Simulation summary

Compound & Space group & Functional & Result \\
\hline
K2Ba(NO2)4 & C2/m & r²SCAN & m* of holes at 8° from the a-axis 2.0 m0; hole effective mass m_h* at 8° from the (001) normal 3.1 m0 \\
HgRe2O8 & P-3 & r2SCAN+rVV10 & effective mass of holes in the a–b plane 4.3 m0; hole effective mass along [001] 5.8 m0 \\
CsAu(IO3)4 & C2 & r²SCAN & a-axis hole mass m_h,a 10 m0; effective mass of holes along c* 12 m0; effective hole mass parallel to b 21 m0 \\
LiAuSe & Fddd & r²SCAN & hole effective mass along [001] 0.57 m0; a-axis hole mass m_h,a 0.95 m0; effective hole mass parallel to b 1.1 m0 \\
K3SmHo2Te6 & C2/m & r2SCAN+rVV10 & effective hole mass parallel to b 0.37 m0; a-axis hole mass m_h,a 0.37 m0; effective mass of holes along c* 2.2 m0 \\
NaPb2ICl4 & C2/m & r2SCAN+rVV10 & hole mass 11° off [101] 0.41 m0; effective hole mass parallel to b 1.2 m0; hole mass 16° off [10−1] 1.6 m0 \\
Tl2PbPaCl8 & Pmmm & r2SCAN+rVV10 & a-axis hole mass m_h,a 16 m0 \\
Sr2InGaS5 & Cmc21 & r²SCAN & a-axis hole mass m_h,a 1.5 m0; hole effective mass along [001] 2.0 m0; effective hole mass parallel to b 3.7 m0 \\
Li2Ba2US5 & C2/m & r²SCAN & effective hole mass parallel to b 0.84 m0; a-axis hole mass m_h,a 9.0 m0 \\
LuGa(BO3)2 & R-3 & r²SCAN & effective mass of holes in the a–b plane 1.6 m0; hole effective mass along [001] 4.7 m0 \\
C14H8ClCuN5O4 & Cc & r2SCAN+rVV10 & hole effective mass along [001] 10 m0 \\
C7H14Cl2N4O2Zn & P-1 & r2SCAN+rVV10 & effective hole mass along a direction tilted 15° from the normal to the b–c plane 24 m0; hole mass 12° off [011] 38 m0; hole mass 23° off [01−1] 41 m0 \\